DFT-r2SCAN predicts that an O atom (bonded to 1 In and 2 Ga; 3.99 Å from the defect) at interstitial H (charge -1; as a hydroxyl; nearest metals Ga at 2.6 Å, Ga at 2.7 Å, Ga at 2.8 Å, Ga at 2.9 Å and Ga at 3.0 Å) in amorphous In-Ga oxide (In:Ga = 1:5) (remark: such values missed their lab check; a learned potential made the glass; metals trap two of the electrons, and in HSE06 such forms are almost never as stable as charge +1; includes a lasting rearrangement of the glass) has an electric quadrupole coupling constant C_Q of the O-17 nucleus of 5.10 MHz and an asymmetry η_Q of the quadrupole coupling tensor of 0.54. vdW-DF2 predicts that SiH2I2 adsorbate on the clean (111) surface of nickel (coverage 1.20 × 10¹⁴ cm⁻², molecular state) (remark: the same calculation in r2SCAN+rVV10 missed its lab check; at best metastable, as a reacted form is lower in r2SCAN+rVV10) has an adsorbate binding energy E_b (more negative = stronger binding) of -0.55 eV. DFT-HSE06 gives a complex of substitutional Zr on the Hf site and substitutional Mg on the Hf site in monoclinic HfO2 (P21/c, monoclinic) (charge -1, spin 1/2, about C1 symmetry, nucleus: Hf with 7 O at 2.03 to 2.21 Å, 2.16 Å from the atom with the most spin) (remark: this charge is never the stable one; the isotropic part lacks core polarization) a principal component of A(¹⁷⁷Hf) with the smallest absolute value of -18.2 MHz, a ¹⁷⁷Hf principal hyperfine coupling constant (middle by magnitude) of -19.0 MHz and a hafnium-177 hyperfine interaction tensor eigenvalue farthest from zero of -21.2 MHz. HSE06 on r2SCAN geometries gives an O atom (bonded to 1 In, 1 Ga and 2 Zn; to 1 In, 1 Ga and 1 Zn without the defect; 2.58 Å from the defect) at an O vacancy holding two H (charge 0; as two H on metals; the missing O was bonded to 1 Ga and 2 Zn; nearest metals Ga at 1.9 Å, Zn at 1.9 Å, Zn at 2.1 Å, Zn at 3.1 Å and Ga at 3.3 Å) in amorphous phase of In-Ga-Zn-O with 1:1:2 cation stoichiometry (remark: such values missed their lab check; a learned potential made the glass) an electric quadrupole coupling constant C_Q of the O-17 nucleus of 4.19 MHz. DFT-r2SCAN predicts that a complex of O at an interstitial site and substitutional S on the C site in 4H-SiC (polytype 4H, defect charge 0, C position with 4-fold Si coordination at 1.89 Å) has an average net Bader charge of 2 silicon atoms at a distance of 3.7 Å from the defect centre of 2.72 e, a Bader partial charge q on one carbon atom lying 3.8 Å from the defect center of -2.74 e and an average net Bader charge of 2 silicon atoms at a distance of 4.3 Å from the defect centre of 2.76 e. RPBE//rev-vdW-DF2 predicts that the conversion of adsorbed Al(C2H5)2 and adsorbed NiCl2 into adsorbed Al(C2H5)2Cl and adsorbed NiCl on Al-terminated NiAl(100) (remark: this method puts whole depositions too far uphill) has a reaction energy E_rxn, non-interacting separate adsorbates of 0.13 eV. transition-state theory on ωB97M-V//r2SCAN+rVV10 predicts that the reaction NH3(g) + C2H5* → NH2* + C2H6(g) (exchange with a surface group; the molecule's H atom bonds to the surface group's C atom, and the rest of the molecule stays on the surface) at a surface Ga atom on otherwise clean GaN(10-10) (a neighbouring N bears H, 1.32 nm² cell) (remark: not checked against measurements) has a decadic logarithm of the rate per available site in 1/s, from the gas phase over the barrier, at 1 Torr and 700 °C of 1.5, a decadic logarithm of the rate per available site in 1/s, from the gas phase over the barrier, at 1 Torr and 900 °C of 1.7, a decadic logarithm of the rate per available site in 1/s, from the gas phase over the barrier, at 1 Torr and 1100 °C of 1.8, a log₁₀ of the first-order rate constant for reaction from the adsorbed state, in s⁻¹, at 700 °C of 4.5, a log₁₀ of the first-order rate constant for reaction from the adsorbed state, in s⁻¹, at 900 °C of 6.1 and a log₁₀ of the first-order rate constant for reaction from the adsorbed state, in s⁻¹, at 1100 °C of 7.1. DFT-r2SCAN gives Mg on Al's site next to a vacancy of O in rhombohedral LaAlO3 (R-3c) (charge +1, atom: Al with 5 O at 1.77 to 1.87 Å, 2.1 Å from the defect) a ground-state Bader charge of Al of 2.48 e and a defect-induced change in the Bader charge on aluminum of -0.04 e. DFT-HSE06 gives the in-layer W interstitial defect in free-standing ML 2H-MoS2 (remark: the same atoms are lower as another defect; not checked against measurements) a binding energy of the free neutral atom to the sheet (positive if bound) of 2.66 eV. DD-r2SCAN predicts that Mg on In's site next to a vacancy of In in bixbyite In2O3 (Ia-3) (on the In site with 6 O neighbours at a mean 2.18 Å and the In site with 6 O neighbours at a mean 2.19 Å, net spin 2 μB at charge 0 and 1 μB at charge -1) has a (−/0) level relative to the valence band maximum of 2.04 eV and a (−/0) level's depth below the conduction band minimum of 1.48 eV. PBEsol + non-self-consistent spin-orbit coupling on rescaled r2SCAN geometries predicts that a freestanding (112) thin film (t = 0.23 nm) of Al3Hf (I4/mmm, tetragonal) (D0₂₂ structure, 1 atomic layer, 300 K, current along [11-1]) (remark: not checked against measurements; the relaxation wasn't fully converged; functionals differ widely on its moments; run without spin, though it may be magnetic) has a ballistic conductance divided by width (G_b/W) of 3.32 G₀/nm, a ballistic conductance normalised to cross-sectional area of 1.10 ×10¹⁵ S/m², a ratio of ballistic conductance per cross-sectional area to that of the bulk of 2.29 and a fraction of bulk conductivity at the same constant scattering time of 1.73. RPBE on rescaled r2SCAN geometries gives an additional Cl atom in a-W64B20N16 (in one cell, at the most stable site, with nearby atoms W 2.45, W 2.49, W 2.66, W 2.73, N 2.77, N 2.81, N 2.81, N 2.82, W 2.93, W 3.09 Å away, without zero-point energy) (remark: not checked against measurements; a most stable site has a host atom moved to another place, and a lower one may have been missed; a learned potential made the glass) a dissolution energy per atom from gaseous Cl2 at the most stable site of 1.08 eV. DFT-r2SCAN gives BAs (F-43m, cubic) (uniaxial tension along [100] superimposed on a constant hydrostatic pressure of 8 GPa, other stress components relaxed, stress and strain relative to the hydrostatic state) a true stress at 30% tensile strain of 62.5 GPa, a true stress at 32.5% tensile strain of 62.9 GPa, a true stress at 35% tensile strain of 61.9 GPa and a true stress at 37.5% tensile strain of 60.0 GPa. rev-vdW-DF2//r2SCAN+rVV10 predicts that the etch step (*O)3SiF + HF(g) → (*O)2SiF2 + *OH (HF breaking the Si-O back bond) on low-cristobalite SiO2(101) with 4.9 NH2 per square nanometre (1.63 nm² slab model) (remark: r2SCAN+rVV10 missed its lab check on barriers; the surface is metastable, as it has a lower form) has an E_a (from the adsorbed state) of 1.36 eV, a barrier height relative to the separated reactants of 0.72 eV and a reverse activation energy of 0.55 eV. DFT-r2SCAN gives a complex of substitutional Si on the Y site and substitutional N on the O site in cubic Y2O3 (charge 0, C1 symmetry, local vibrational mode: the 2nd highest of 4, mainly a stretch of O-Si) (remark: its lab check passed, but had no case like this) a harmonic frequency ω of 714 cm^-1, a harmonic LVM frequency (defect nitrogen as ¹⁵N instead of ¹⁴N) of 713 cm^-1, a harmonic vibrational frequency with silicon-30 substituted for the defect's silicon-28 atom of 710 cm^-1 and a harmonic frequency ω with an O atom 1.72 Å away from the defect's Si labeled as ¹⁸O instead of ¹⁶O of 690 cm^-1. rev-vdW-DF2 predicts that SiHI2 adsorbed on Ni/Si-terminated NiSi(111) precovered with 1.9 Me-amd per nm² (1.54 nm² cell, Me-amd: N,N'-dimethylacetamidinate) (remark: this method missed its lab check on clean surfaces; the layer rearranges into a higher form than its reference, and a lower one may exist; the search may have missed a lower arrangement of the layer) has an energy of formation from HI(g), SiH4(g) and H2(g) of -2.70 eV. r2SCAN+rVV10 gives cubic zinc-blende GaN with 4.17% of the cations substituted by Sr and 4.17% by Hf (σ = 0, single SQS configuration, Ga44Sr2Hf2N48) a N effective coordination number of 3.9 and a mean bond distance of N to its bonded neighbours of 1.957 Å. LAK on r2SCAN geometries predicts that an O atom (neighbours Ga at 1.83 Å (which has 5 O), Zn at 1.92 Å (4 O), In at 2.08 Å (3 O); 4.94 Å from the defect) at an O vacancy holding one H (charge 0; as H on metal; the missing O was bonded to 2 Ga and 1 Zn; nearest metals Zn at 1.8 Å, Ga at 2.0 Å, Ga at 2.8 Å, Ga at 3.7 Å and Ga at 4.0 Å) in InGaZnO4 (amorphous, low density, 5.24 g/cm³) (remark: a learned potential made the glass; this form is never the stable one in HSE06) has an atomic s spin population ρ_s in the PAW sphere of 0.008 electrons and a p contribution to the atom's net spin in its projector augmented-wave (PAW) sphere of 0.067 electrons. HSE06 on r2SCAN geometries gives an O atom (bonded to 2 Ga and 1 Zn; 2.94 Å from the defect) at an O vacancy holding two H (charge 0; as two H on metals; the missing O was bonded to 3 Ga; nearest metals Ga at 1.8 Å, Ga at 2.1 Å, Ga at 2.2 Å, Ga at 3.1 Å and Zn at 3.4 Å) in a-Ga-Zn-O (cation ratio Ga:Zn = 5:1) (remark: such values missed their lab check; a learned potential made the glass) an electric quadrupole coupling constant C_Q of the O-17 nucleus of 4.69 MHz. transition-state theory with Eckart tunneling on ωB97M-V//ωB97X-D3(BJ) gives the bimolecular gas-phase exchange SnHCl + SiH4 → SnH2 + SiH3Cl (remark: not checked against measurements) a log10 of the high-pressure-limit rate constant (cm³ molecule⁻¹ s⁻¹) at 100 °C of -23.2, a log10 of the high-pressure-limit rate constant (cm³ molecule⁻¹ s⁻¹) at 200 °C of -21.0, a log10 of the high-pressure-limit rate constant (cm³ molecule⁻¹ s⁻¹) at 300 °C of -19.5 and a log10 of the high-pressure-limit rate constant (cm³ molecule⁻¹ s⁻¹) at 400 °C of -18.5. PBE0-D3(BJ)//ωB97X-D3(BJ) predicts that the gas-phase dissociative ionization e⁻ + HfI(NMe2)2 → HfI(NMe2) + NMe2⁺ (rearranged) + 2 e⁻ (remark: not checked against measurements) has an E_th (thermochemical, 0 K) of 9.87 eV. TASK gives V_Si near the interface of SiO2 on the 4H polytype of SiC, (1-100) face (distance to interface 2: 5.6 Å, within 4H-SiC, site coordination: 4 C) (remark: one site in one model; the defect moves or rebonds away from this site; the same calculation in HSE06 missed its lab check) a +2/+1 trap level above the valence band edge of 4H-SiC of 1.02 eV and a +1/-1 trap level above the valence band edge of 4H-SiC of 1.38 eV. r2SCAN-D4//ωB97X-D3(BJ) predicts that the gas-phase ion-pair formation e⁻ + NbCl4(NEtMe) → NbCl4⁻ + NEtMe⁺ (rearranged) + e⁻ (remark: not checked against measurements) has an E_th (thermochemical, 0 K) of 5.41 eV. r2SCAN+rVV10 gives tetragonal HfO2:Ba,Mo (P42/nmc, 3.12% Ba and 3.12% Mo relative to all cations) (σ = 0, single SQS configuration, Hf30BaMoO64) (remark: not checked against measurements) a minimum pseudocubic lattice parameter of 5.078 Å, a pseudocubic lattice parameter b_pc, with a_pc ≤ b_pc ≤ c_pc of 5.087 Å and a longest pseudocubic lattice constant of 5.222 Å. dielectric-dependent range-separated hybrid r2SCAN predicts that Si_Se defect in a free-standing 1T-SnSe2 monolayer (remark: one charge is never the lowest in HSE06 (negative U); a charge is only barely stable; such values missed their lab check) has a (2−/−) level relative to the valence band maximum of 2.52 eV, a (2−/−) level's depth below the conduction band minimum of -0.16 eV and a vacuum-referenced (-1/-2) charge transition level of -4.53 eV. r2SCAN-D4//rev-vdW-DF2 predicts that solid Al(hfac)(Me)2 (molecular crystal (hypothetical), prototype: In analogue, space group: I41/a, f.u. per primitive cell: 8, disorder: approximated by an ordered model) (remark: the same calculation in rev-vdW-DF2 missed its lab check on differences between like compounds) has a static-lattice sublimation energy of 61.6 kJ mol⁻¹, an enthalpy of sublimation at 298 K, estimated as the static sublimation energy minus 2RT of 56.7 kJ mol⁻¹ and a van der Waals (D4) contribution to the static-lattice sublimation energy of 40.7 kJ mol⁻¹. PBEsol ΔSCF on r2SCAN geometries gives a Hf atom (bonded to 1 N at 2.04 Å and 5 O at 2.06 to 2.39 Å; bonded to the added N; 2.8 Å into the amorphous HfO2 from the electrode's outer plane) at N on O's site (1.6 Å into the amorphous HfO2 from the electrode's outer plane) in a stack of a-HfO2 between two Ti3AlC(001) contacts (remark: atoms' shifts narrowly missed their lab check; one small model of the interface; the stack's own moments are left out; without the defect, a final state screened by an electron from the metal, up to 1 eV under the poorly screened one; the frozen core made Hf's shifts 21% too large in test molecules) a Hf 4f CLS vs. the same atom with the defect absent of -0.42 eV, an initial-state contribution to the Hf 4f core-level shift relative to the same atom without the defect of -0.52 eV and a Hf 4f ΔBE, final-state part (with defect minus without, same atom) of 0.10 eV. r2SCAN+rVV10 gives initially bare hexagonal La2O3(0001), after adsorbing 3.3 HCl per nm² (1.20 nm² cell) (remark: a rebuilt layer, which a real surface needn't reach) a ΔE_vac vs. the unmodified surface (referenced to the potential deep in the slab) of 0.75 eV. PBEsol ΔSCF on HSE06 geometries predicts that an As atom (bonded to 1 H at 1.52 Å, 1 Ga at 2.50 Å and 1 In at 2.65 Å; bonded to the added H; 0.8 Å into the In0.5Ga0.5As from the interface) at a regular As-As bond with added 2 H (charge 0; 1.2 Å into the In0.5Ga0.5As from the interface) in a stack of Al2O3 on As-terminated In0.5Ga0.5As(001) (remark: atoms' shifts narrowly missed their lab check; one small model of the interface; the alloy is an ordered stand-in; atoms move off their sites) has an As 3d CLS vs. the same atom with the defect absent of 0.04 eV, an initial-state contribution to the As 3d core-level shift relative to the same atom without the defect of -0.21 eV and an As 3d ΔBE, final-state part (with defect minus without, same atom) of 0.25 eV. DFT-r2SCAN predicts that an In atom (bonded to 6 O; 3.03 Å from the defect) at an O vacancy with one H 2.7 Å away (charge -1; as H on metal; the missing O was bonded to 1 In, 1 Ga and 1 Zn; the metals nearest to the vacant site are Ga at 1.6 Å, Zn at 1.7 Å, In at 2.3 Å, Zn at 3.2 Å and Zn at 3.7 Å) in amorphous In-Ga-Zn oxide (In:Ga:Zn = 5:1:6) (remark: such values missed their lab check, which had only other elements; a learned potential made the glass; it may ionize in a larger cell; metals trap two of the electrons, and in HSE06 such forms are almost never as stable as charge +1; the sign means little, as η is near 1) has a ¹¹⁵In NMR quadrupolar coupling parameter C_Q of -144 MHz and an asymmetry η_Q of the quadrupole coupling tensor of 0.93. B3LYP-D4/C-PCM with no outer waters predicts that [Ba(OH)(H2O)7]⁺(aq) (singlet complex with a dodecahedral structure) has a maximum harmonic vibrational wavenumber of 3851 cm^-1. LAK on r2SCAN geometries gives a Zn atom (bonded to 4 O; to 5 O without the defect; 2.02 Å from the defect) at an O vacancy (charge +2; the missing O was bonded to 1 Ga and 2 Zn; nearest metals Zn at 2.0 Å, Zn at 2.7 Å, Ga at 2.7 Å, Zn at 2.8 Å and Zn at 3.0 Å) in amorphous Ga-Zn oxide (Ga:Zn = 1:5) (remark: such values missed their lab check; a learned potential made the glass; includes a lasting rearrangement of the glass) a zinc-67 quadrupolar coupling C_Q of 22.0 MHz.